Computed values

| Compound | Space group | Functional | Remark | Result |
|---|---|---|---|---|
| C26H34Br2N2 | #2 | r²SCAN+rVV10 | - | elastic constant (C45) 2.5 GPa; elastic constant (C46) -1.4 GPa; elastic constant (C56) -0.1 GPa |
| In6PdRh5 | #65 | r2SCAN meta-GGA | elastically unstable | elastic constant (C11) 262 GPa; elastic constant (C12) 92.8 GPa; elastic constant (C13) 139 GPa; elastic constant (C22) 259 GPa; elastic constant (C23) 138 GPa; elastic constant (C33) 219 GPa |